{"formula": "gaseous SiH2(tBu)", "case": "name: (tert-butyl)dihydridosilicon", "xc": "binary-encounter-Bethe (BEB) theory on Hartree-Fock orbitals with an ωB97M-V threshold", "remark": "not checked against measurements", "total electron impact ionisation cross-section at 8 eV [Å²]": 0.0425, "total electron impact ionisation cross-section at 10 eV [Å²]": 0.410, "total electron impact ionisation cross-section at 12 eV [Å²]": 0.844, "total electron impact ionisation cross-section at 15 eV [Å²]": 2.16, "total electron impact ionisation cross-section at 20 eV [Å²]": 5.50, "total electron impact ionisation cross-section at 30 eV [Å²]": 10.4}
{"formula": "amorphous InGaZnO4 surface at a coverage of 6.9 OH per nm²", "case": "intact adsorbed MoF6, coverage = 0.86/nm2", "xc": "r²SCAN on r²SCAN+rVV10 geometries", "remark": "one small patch, and a learned potential made the glass; the surface is metastable, as it has a lower form; at best metastable, as a reacted form is lower; a bond of the surface opens", "adsorption-induced vacuum level shift ΔE_vac (relative to the surface without adsorbate) [eV]": 1.17}